Relaxed structures from a DFT study of LiF (Fm-3m); in tension along [111]

They can include metastable forms, forms that only their symmetry keeps from distorting, and reference structures, such as a clean host or a free molecule. Many lattices were held, and may come from another functional.

The crystal (LiF), relaxed in r2SCAN with its tensile strain held at 1% and its other strains free:
{"group": "R-3m", "cell": {"a": 2.816, "c": 6.979}, "sites": [["F", "3b", 0, 0, 0.5], ["Li", "3a", 0, 0, 0]]}

The crystal (LiF), relaxed in r2SCAN with its tensile strain held at 2.5% and its other strains free:
{"group": "R-3m", "cell": {"a": 2.81, "c": 7.083}, "sites": [["F", "3b", 0, 0, 0.5], ["Li", "3a", 0, 0, 0]]}

The crystal (LiF), relaxed in r2SCAN with its tensile strain held at 5% and its other strains free:
{"group": "R-3m", "cell": {"a": 2.802, "c": 7.255}, "sites": [["F", "3b", 0, 0, 0.5], ["Li", "3a", 0, 0, 0]]}

The crystal (LiF), relaxed in r2SCAN with its tensile strain held at 7.5% and its other strains free:
{"group": "R-3m", "cell": {"a": 2.795, "c": 7.428}, "sites": [["F", "3b", 0, 0, 0.5], ["Li", "3a", 0, 0, 0]]}

The crystal (LiF), relaxed in r2SCAN with its tensile strain held at 10% and its other strains free:
{"group": "R-3m", "cell": {"a": 2.792, "c": 7.601}, "sites": [["F", "3b", 0, 0, 0.5], ["Li", "3a", 0, 0, 0]]}

The crystal (LiF), relaxed in r2SCAN with its tensile strain held at 12.5% and its other strains free:
{"group": "R-3m", "cell": {"a": 2.793, "c": 7.774}, "sites": [["F", "3b", 0, 0, 0.5], ["Li", "3a", 0, 0, 0]]}

The crystal (LiF), relaxed in r2SCAN with its tensile strain held at 15% and its other strains free:
{"group": "R-3m", "cell": {"a": 2.795, "c": 7.946}, "sites": [["F", "3b", 0, 0, 0.5], ["Li", "3a", 0, 0, 0]]}

The crystal (LiF), relaxed in r2SCAN with its tensile strain held at 17.5% and its other strains free:
{"group": "R-3m", "cell": {"a": 2.799, "c": 8.119}, "sites": [["F", "3b", 0, 0, 0.5], ["Li", "3a", 0, 0, 0]]}

The crystal (LiF), relaxed in r2SCAN with its tensile strain held at 20% and its other strains free:
{"group": "R-3m", "cell": {"a": 2.803, "c": 8.292}, "sites": [["F", "3b", 0, 0, 0.5], ["Li", "3a", 0, 0, 0]]}

The crystal (LiF), relaxed in r2SCAN with its tensile strain held at 22.5% and its other strains free:
{"group": "R-3m", "cell": {"a": 2.808, "c": 8.465}, "sites": [["F", "3b", 0, 0, 0.5], ["Li", "3a", 0, 0, 0]]}

The crystal (LiF), relaxed in r2SCAN with its tensile strain held at 25% and its other strains free:
{"group": "R-3m", "cell": {"a": 2.816, "c": 8.637}, "sites": [["F", "3b", 0, 0, 0.5], ["Li", "3a", 0, 0, 0]]}

The crystal (LiF), relaxed in r2SCAN with its tensile strain held at 27.5% and its other strains free:
{"group": "R-3m", "cell": {"a": 2.825, "c": 8.81}, "sites": [["F", "3b", 0, 0, 0.5], ["Li", "3a", 0, 0, 0]]}

The crystal (LiF), relaxed in r2SCAN with its tensile strain held at 30% and its other strains free:
{"group": "R-3m", "cell": {"a": 2.837, "c": 8.983}, "sites": [["F", "3b", 0, 0, 0.5], ["Li", "3a", 0, 0, 0]]}

The crystal (LiF), relaxed in r2SCAN with its tensile strain held at 32.5% and its other strains free:
{"group": "R-3m", "cell": {"a": 2.845, "c": 9.156}, "sites": [["F", "3b", 0, 0, 0.5], ["Li", "3a", 0, 0, 0]]}

The crystal (LiF), relaxed in r2SCAN with its tensile strain held at 35% and its other strains free:
{"group": "R-3m", "cell": {"a": 2.855, "c": 9.328}, "sites": [["F", "3b", 0, 0, 0.5], ["Li", "3a", 0, 0, 0]]}

The crystal (LiF), relaxed in r2SCAN with its tensile strain held at 37.5% and its other strains free:
{"group": "R-3m", "cell": {"a": 2.868, "c": 9.501}, "sites": [["F", "3b", 0, 0, 0.5], ["Li", "3a", 0, 0, 0]]}

The crystal (LiF), relaxed in r2SCAN with its tensile strain held at 40% and its other strains free:
{"group": "R-3m", "cell": {"a": 2.882, "c": 9.674}, "sites": [["F", "3b", 0, 0, 0.5], ["Li", "3a", 0, 0, 0]]}

The crystal (LiF), relaxed in r2SCAN with its tensile strain held at 42.5% and its other strains free:
{"group": "R-3m", "cell": {"a": 2.896, "c": 9.847}, "sites": [["F", "3b", 0, 0, 0.5], ["Li", "3a", 0, 0, 0]]}

The crystal (LiF), relaxed in r2SCAN with its tensile strain held at 45% and its other strains free:
{"group": "R-3m", "cell": {"a": 2.915, "c": 10.019}, "sites": [["F", "3b", 0, 0, 0.5], ["Li", "3a", 0, 0, 0]]}

The crystal (LiF), relaxed in r2SCAN with its tensile strain held at 50% and its other strains free:
{"group": "R-3m", "cell": {"a": 2.953, "c": 10.365}, "sites": [["F", "3b", 0, 0, 0.5], ["Li", "3a", 0, 0, 0]]}

The crystal (LiF), relaxed in r2SCAN with its tensile strain held at 55% and its other strains free:
{"group": "R-3m", "cell": {"a": 2.99, "c": 10.71}, "sites": [["F", "3b", 0, 0, 0.5], ["Li", "3a", 0, 0, 0]]}

The crystal (LiF), relaxed in r2SCAN with its tensile strain held at 57.5% and its other strains free:
{"group": "R-3m", "cell": {"a": 3.017, "c": 10.883}, "sites": [["F", "3b", 0, 0, 0.5], ["Li", "3a", 0, 0, 0]]}

The crystal (LiF), relaxed in r2SCAN with its tensile strain held at 52.5% and its other strains free:
{"group": "R-3m", "cell": {"a": 2.971, "c": 10.538}, "sites": [["F", "3b", 0, 0, 0.5], ["Li", "3a", 0, 0, 0]]}

The crystal (LiF), relaxed in r2SCAN with its tensile strain held at 47.5% and its other strains free:
{"group": "R-3m", "cell": {"a": 2.932, "c": 10.192}, "sites": [["F", "3b", 0, 0, 0.5], ["Li", "3a", 0, 0, 0]]}

The crystal (LiF), relaxed in PBEsol with its tensile strain held at 1% and its other strains free:
{"group": "R-3m", "cell": {"a": 2.83, "c": 7.012}, "sites": [["F", "3b", 0, 0, 0.5], ["Li", "3a", 0, 0, 0]]}

The crystal (LiF), relaxed in PBEsol with its tensile strain held at 2.5% and its other strains free:
{"group": "R-3m", "cell": {"a": 2.824, "c": 7.116}, "sites": [["F", "3b", 0, 0, 0.5], ["Li", "3a", 0, 0, 0]]}

The crystal (LiF), relaxed in PBEsol with its tensile strain held at 5% and its other strains free:
{"group": "R-3m", "cell": {"a": 2.816, "c": 7.29}, "sites": [["F", "3b", 0, 0, 0.5], ["Li", "3a", 0, 0, 0]]}

The crystal (LiF), relaxed in PBEsol with its tensile strain held at 7.5% and its other strains free:
{"group": "R-3m", "cell": {"a": 2.81, "c": 7.464}, "sites": [["F", "3b", 0, 0, 0.5], ["Li", "3a", 0, 0, 0]]}

The crystal (LiF), relaxed in PBEsol with its tensile strain held at 10% and its other strains free:
{"group": "R-3m", "cell": {"a": 2.807, "c": 7.637}, "sites": [["F", "3b", 0, 0, 0.5], ["Li", "3a", 0, 0, 0]]}

The crystal (LiF), relaxed in PBEsol with its tensile strain held at 12.5% and its other strains free:
{"group": "R-3m", "cell": {"a": 2.803, "c": 7.811}, "sites": [["F", "3b", 0, 0, 0.5], ["Li", "3a", 0, 0, 0]]}

The crystal (LiF), relaxed in PBEsol with its tensile strain held at 15% and its other strains free:
{"group": "R-3m", "cell": {"a": 2.803, "c": 7.984}, "sites": [["F", "3b", 0, 0, 0.5], ["Li", "3a", 0, 0, 0]]}

The crystal (LiF), relaxed in PBEsol with its tensile strain held at 17.5% and its other strains free:
{"group": "R-3m", "cell": {"a": 2.806, "c": 8.158}, "sites": [["F", "3b", 0, 0, 0.5], ["Li", "3a", 0, 0, 0]]}

The crystal (LiF), relaxed in PBEsol with its tensile strain held at 20% and its other strains free:
{"group": "R-3m", "cell": {"a": 2.809, "c": 8.331}, "sites": [["F", "3b", 0, 0, 0.5], ["Li", "3a", 0, 0, 0]]}

The crystal (LiF), relaxed in PBEsol with its tensile strain held at 22.5% and its other strains free:
{"group": "R-3m", "cell": {"a": 2.817, "c": 8.505}, "sites": [["F", "3b", 0, 0, 0.5], ["Li", "3a", 0, 0, 0]]}

The crystal (LiF), relaxed in PBEsol with its tensile strain held at 25% and its other strains free:
{"group": "R-3m", "cell": {"a": 2.824, "c": 8.679}, "sites": [["F", "3b", 0, 0, 0.5], ["Li", "3a", 0, 0, 0]]}

The crystal (LiF), relaxed in PBEsol with its tensile strain held at 27.5% and its other strains free:
{"group": "R-3m", "cell": {"a": 2.832, "c": 8.852}, "sites": [["F", "3b", 0, 0, 0.5], ["Li", "3a", 0, 0, 0]]}

The crystal (LiF), relaxed in PBEsol with its tensile strain held at 30% and its other strains free:
{"group": "R-3m", "cell": {"a": 2.842, "c": 9.026}, "sites": [["F", "3b", 0, 0, 0.5], ["Li", "3a", 0, 0, 0]]}

The crystal (LiF), relaxed in PBEsol with its tensile strain held at 32.5% and its other strains free:
{"group": "R-3m", "cell": {"a": 2.853, "c": 9.199}, "sites": [["F", "3b", 0, 0, 0.5], ["Li", "3a", 0, 0, 0]]}

The crystal (LiF), relaxed in PBEsol with its tensile strain held at 35% and its other strains free:
{"group": "R-3m", "cell": {"a": 2.865, "c": 9.373}, "sites": [["F", "3b", 0, 0, 0.5], ["Li", "3a", 0, 0, 0]]}

The crystal (LiF), relaxed in PBEsol with its tensile strain held at 37.5% and its other strains free:
{"group": "R-3m", "cell": {"a": 2.879, "c": 9.546}, "sites": [["F", "3b", 0, 0, 0.5], ["Li", "3a", 0, 0, 0]]}

The crystal (LiF), relaxed in PBEsol with its tensile strain held at 40% and its other strains free:
{"group": "R-3m", "cell": {"a": 2.893, "c": 9.72}, "sites": [["F", "3b", 0, 0, 0.5], ["Li", "3a", 0, 0, 0]]}

The crystal (LiF), relaxed in PBEsol with its tensile strain held at 42.5% and its other strains free:
{"group": "R-3m", "cell": {"a": 2.909, "c": 9.894}, "sites": [["F", "3b", 0, 0, 0.5], ["Li", "3a", 0, 0, 0]]}

The crystal (LiF), relaxed in PBEsol with its tensile strain held at 45% and its other strains free:
{"group": "R-3m", "cell": {"a": 2.926, "c": 10.067}, "sites": [["F", "3b", 0, 0, 0.5], ["Li", "3a", 0, 0, 0]]}

The crystal (LiF), relaxed in PBEsol with its tensile strain held at 47.5% and its other strains free:
{"group": "R-3m", "cell": {"a": 2.944, "c": 10.241}, "sites": [["F", "3b", 0, 0, 0.5], ["Li", "3a", 0, 0, 0]]}

The crystal (LiF), relaxed in PBEsol with its tensile strain held at 52.5% and its other strains free:
{"group": "R-3m", "cell": {"a": 2.984, "c": 10.588}, "sites": [["F", "3b", 0, 0, 0.5], ["Li", "3a", 0, 0, 0]]}

The crystal (LiF), relaxed in PBEsol with its tensile strain held at 55% and its other strains free:
{"group": "R-3m", "cell": {"a": 3.005, "c": 10.761}, "sites": [["F", "3b", 0, 0, 0.5], ["Li", "3a", 0, 0, 0]]}

The crystal (LiF), relaxed in PBEsol with its tensile strain held at 57.5% and its other strains free:
{"group": "R-3m", "cell": {"a": 3.027, "c": 10.935}, "sites": [["F", "3b", 0, 0, 0.5], ["Li", "3a", 0, 0, 0]]}

The crystal (LiF), relaxed in PBEsol with its tensile strain held at 60% and its other strains free:
{"group": "R-3m", "cell": {"a": 3.051, "c": 11.109}, "sites": [["F", "3b", 0, 0, 0.5], ["Li", "3a", 0, 0, 0]]}

The crystal (LiF), relaxed in PBEsol with its tensile strain held at 50% and its other strains free:
{"group": "R-3m", "cell": {"a": 2.963, "c": 10.414}, "sites": [["F", "3b", 0, 0, 0.5], ["Li", "3a", 0, 0, 0]]}

The crystal (LiF), relaxed in RPBE with its tensile strain held at 1% and its other strains free:
{"group": "R-3m", "cell": {"a": 2.933, "c": 7.263}, "sites": [["F", "3b", 0, 0, 0.5], ["Li", "3a", 0, 0, 0]]}

The crystal (LiF), relaxed in RPBE with its tensile strain held at 2.5% and its other strains free:
{"group": "R-3m", "cell": {"a": 2.927, "c": 7.37}, "sites": [["F", "3b", 0, 0, 0.5], ["Li", "3a", 0, 0, 0]]}

The crystal (LiF), relaxed in RPBE with its tensile strain held at 5% and its other strains free:
{"group": "R-3m", "cell": {"a": 2.922, "c": 7.55}, "sites": [["F", "3b", 0, 0, 0.5], ["Li", "3a", 0, 0, 0]]}

The crystal (LiF), relaxed in RPBE with its tensile strain held at 7.5% and its other strains free:
{"group": "R-3m", "cell": {"a": 2.919, "c": 7.73}, "sites": [["F", "3b", 0, 0, 0.5], ["Li", "3a", 0, 0, 0]]}

The crystal (LiF), relaxed in RPBE with its tensile strain held at 10% and its other strains free:
{"group": "R-3m", "cell": {"a": 2.917, "c": 7.91}, "sites": [["F", "3b", 0, 0, 0.5], ["Li", "3a", 0, 0, 0]]}

The crystal (LiF), relaxed in RPBE with its tensile strain held at 12.5% and its other strains free:
{"group": "R-3m", "cell": {"a": 2.916, "c": 8.09}, "sites": [["F", "3b", 0, 0, 0.5], ["Li", "3a", 0, 0, 0]]}

The crystal (LiF), relaxed in RPBE with its tensile strain held at 15% and its other strains free:
{"group": "R-3m", "cell": {"a": 2.919, "c": 8.269}, "sites": [["F", "3b", 0, 0, 0.5], ["Li", "3a", 0, 0, 0]]}

The crystal (LiF), relaxed in RPBE with its tensile strain held at 17.5% and its other strains free:
{"group": "R-3m", "cell": {"a": 2.924, "c": 8.449}, "sites": [["F", "3b", 0, 0, 0.5], ["Li", "3a", 0, 0, 0]]}

The crystal (LiF), relaxed in RPBE with its tensile strain held at 20% and its other strains free:
{"group": "R-3m", "cell": {"a": 2.933, "c": 8.629}, "sites": [["F", "3b", 0, 0, 0.5], ["Li", "3a", 0, 0, 0]]}

The crystal (LiF), relaxed in RPBE with its tensile strain held at 22.5% and its other strains free:
{"group": "R-3m", "cell": {"a": 2.941, "c": 8.809}, "sites": [["F", "3b", 0, 0, 0.5], ["Li", "3a", 0, 0, 0]]}

The crystal (LiF), relaxed in RPBE with its tensile strain held at 25% and its other strains free:
{"group": "R-3m", "cell": {"a": 2.951, "c": 8.988}, "sites": [["F", "3b", 0, 0, 0.5], ["Li", "3a", 0, 0, 0]]}

The crystal (LiF), relaxed in RPBE with its tensile strain held at 27.5% and its other strains free:
{"group": "R-3m", "cell": {"a": 2.962, "c": 9.168}, "sites": [["F", "3b", 0, 0, 0.5], ["Li", "3a", 0, 0, 0]]}

The crystal (LiF), relaxed in RPBE with its tensile strain held at 30% and its other strains free:
{"group": "R-3m", "cell": {"a": 2.975, "c": 9.348}, "sites": [["F", "3b", 0, 0, 0.5], ["Li", "3a", 0, 0, 0]]}

The crystal (LiF), relaxed in RPBE with its tensile strain held at 32.5% and its other strains free:
{"group": "R-3m", "cell": {"a": 2.99, "c": 9.528}, "sites": [["F", "3b", 0, 0, 0.5], ["Li", "3a", 0, 0, 0]]}

The crystal (LiF), relaxed in RPBE with its tensile strain held at 35% and its other strains free:
{"group": "R-3m", "cell": {"a": 3.005, "c": 9.707}, "sites": [["F", "3b", 0, 0, 0.5], ["Li", "3a", 0, 0, 0]]}

The crystal (LiF), relaxed in RPBE with its tensile strain held at 37.5% and its other strains free:
{"group": "R-3m", "cell": {"a": 3.022, "c": 9.887}, "sites": [["F", "3b", 0, 0, 0.5], ["Li", "3a", 0, 0, 0]]}

The crystal (LiF), relaxed in RPBE with its tensile strain held at 40% and its other strains free:
{"group": "R-3m", "cell": {"a": 3.04, "c": 10.067}, "sites": [["F", "3b", 0, 0, 0.5], ["Li", "3a", 0, 0, 0]]}

The crystal (LiF), relaxed in RPBE with its tensile strain held at 42.5% and its other strains free:
{"group": "R-3m", "cell": {"a": 3.06, "c": 10.247}, "sites": [["F", "3b", 0, 0, 0.5], ["Li", "3a", 0, 0, 0]]}

The crystal (LiF), relaxed in RPBE with its tensile strain held at 47.5% and its other strains free:
{"group": "R-3m", "cell": {"a": 3.102, "c": 10.606}, "sites": [["F", "3b", 0, 0, 0.5], ["Li", "3a", 0, 0, 0]]}

The crystal (LiF), relaxed in RPBE with its tensile strain held at 50% and its other strains free:
{"group": "R-3m", "cell": {"a": 3.125, "c": 10.786}, "sites": [["F", "3b", 0, 0, 0.5], ["Li", "3a", 0, 0, 0]]}

The crystal (LiF), relaxed in RPBE with its tensile strain held at 52.5% and its other strains free:
{"group": "R-3m", "cell": {"a": 3.147, "c": 10.966}, "sites": [["F", "3b", 0, 0, 0.5], ["Li", "3a", 0, 0, 0]]}

The crystal (LiF), relaxed in RPBE with its tensile strain held at 55% and its other strains free:
{"group": "R-3m", "cell": {"a": 3.171, "c": 11.146}, "sites": [["F", "3b", 0, 0, 0.5], ["Li", "3a", 0, 0, 0]]}

The crystal (LiF), relaxed in RPBE with its tensile strain held at 57.5% and its other strains free:
{"group": "R-3m", "cell": {"a": 3.198, "c": 11.325}, "sites": [["F", "3b", 0, 0, 0.5], ["Li", "3a", 0, 0, 0]]}

The crystal (LiF), relaxed in RPBE with its tensile strain held at 45% and its other strains free:
{"group": "R-3m", "cell": {"a": 3.079, "c": 10.427}, "sites": [["F", "3b", 0, 0, 0.5], ["Li", "3a", 0, 0, 0]]}
